{"formula": "m-ZrO2", "case": "Al–N complex (Al_Zr–N_O), charge -1, spin 1/2, on the O site with 3 Zr at a mean 2.09 Å, about C1 symmetry, nucleus: O with 4 Zr at 2.13 to 2.31 Å, 3.07 Å from the atom with the most spin", "xc": "r2SCAN on HSE06 geometries", "remark": "this charge is never the stable one", "nuclear quadrupole coupling constant of ¹⁷O [MHz]": -0.73, "spin density integrated over the atom's Voronoi cell [electrons]": 0.013}